Simulation summary

Crystal  Symmetry  System  Theory  Substitution energy [eV]
Li6S2Se  C2/m  P at the S position, substitution level 1/8  PBEsol  3.49